Calculated properties

formula & case & method & remark & principal ¹³C hyperfine coupling constant of smallest magnitude [MHz] & ¹³C hyperfine principal value A2 (intermediate in magnitude) [MHz] & ¹³C hyperfine tensor eigenvalue with the largest absolute value [MHz] & core contribution to A_iso(¹³C) [MHz] \\
\hline
4H-SiC & B_C–F_i pair, 4H polytype, charge -1, spin 1/2, on the quasi-cubic site of C, about Cs symmetry, nucleus: C with 4 Si at 1.87 to 1.89 Å, 3.02 Å from the atom with the most spin, mean of 2 alike & HSE06 hybrid DFT & this charge is never the stable one & 8.33 & 8.40 & 18.6 & -3.22 \\